DFT results

* WMoTe4 in P-6m2: PBEsol+D3(BJ) ΔE$_{f}$ -0.2 eV atom⁻¹
* S$_{2}$Se$_{2}$TaW in P3m1: PBE+D3(BJ) ΔE$_{f}$ -0.9 eV atom⁻¹
* HgMgO$_{3}$Zn in P3m1: DFT-PBE (remark: doubtful: it includes the strain energy of another functional's geometry) ΔE$_{f}$ -1.4 eV atom⁻¹
* GaSb$_{2}$Tl in P$\bar{4}$m2: SevenNet-l3i5 (machine-learned potential) ΔE$_{f}$ 0.0 eV atom⁻¹
* ScGe2InTe5 in P3m1: DFT (r2SCAN) (remark: doubtful: it includes the strain energy of another functional's geometry) ΔE$_{f}$ -0.5 eV atom⁻¹
* CoRu in Pm$\bar{3}$m: DFT-PBE ΔE$_{f}$ 0.3 eV atom⁻¹
* CdPbSSe in P$\bar{6}$m2: DFT-PBEsol (remark: doubtful: it includes the strain energy of another functional's geometry) ΔE$_{f}$ -0.3 eV atom⁻¹
* Ge$_{2}$O$_{8}$SiSn in Pmmm: MACE-MPA-0+D3(BJ) (machine-learned potential) ΔE$_{f}$ -2.1 eV atom⁻¹
* HfTiV2O8 in P2: DFT-PBE ΔE$_{f}$ -2.7 eV atom⁻¹
* Al$_{5}$As$_{2}$GaN$_{4}$ in P31m: DFT-PBEsol ΔE$_{f}$ -0.7 eV atom⁻¹
* F$_{2}$HfN$_{2}$Zr in P$\bar{4}$m2: DFT-PBEsol ΔE$_{f}$ -2.4 eV atom⁻¹
* Al$_{3}$SnTiZr$_{3}$ in Pm: DFT-PBEsol (remark: doubtful: it includes the strain energy of another functional's geometry) ΔE$_{f}$ -0.4 eV atom⁻¹